DFT results

wurtzite gallium(III) nitride (P63mc), Ga vacancy, net spin 1 μB at charge -2 and 0 μB at charge -3 by HISS (remark: this method missed its lab check) => (2-/3-) level relative to the valence band maximum 2.64 eV, (2-/3-) level's depth below the conduction band minimum 1.41 eV
ferroelectric LN (R3c), Cr replacing Li by r2SCAN with HSE06 band edges (remark: less sure for a partly filled d or f shell; an unsure finite-size correction; a charge may not be stable; the host's gap is unsure; this method missed its lab check) => (5+/4+) level relative to the valence band maximum 1.27 eV, (5+/4+) level's depth below the conduction band minimum 3.76 eV